First-principles data

Compound & Space group & System & Method & Remark & ρ_0 [μΩ-cm] & Residual electrical resistivity normalized by defect concentration [μΩ cm per % of sites] \\
\hline
Mo & Im-3m & random distribution of Ag on the Mo sublattice, N_defects/N_sites = 3.0/100, static ions, directional average & PBEsol + Kubo-Greenwood & - & 21.5 & 7.2 \\
TiSi2 & Fddd & random distribution of Mo on the Ti sublattice, c = 6.2/100 per lattice site, or 19% relative to Ti sites only, static ions, directional average & PBEsol + Kubo-Greenwood & the extrapolation to zero broadening is over 20% unsure & 49.1 & 7.9 \\
Ta & Im-3m & random distribution of Ir on the Ta sublattice, N_defects/N_sites = 3.0/100, static ions, directional average & LDA + Kubo-Greenwood on PBEsol geometries & - & 6.7 & 2.2 \\
Cu & Fm-3m & random distribution of Ge on the Cu sublattice, N_defects/N_sites = 2.9/100, static ions, directional average & LDA + Kubo-Greenwood on PBEsol geometries & - & 7.4 & 2.6 \\
AlRu & Pm-3m & vanadium atoms randomly occupying aluminum lattice sites, c = 2.8/100 per lattice site, or 6% relative to Al sites only, static ions, directional average & r2SCAN + Kubo-Greenwood on PBEsol geometries & - & 11.7 & 4.1 \\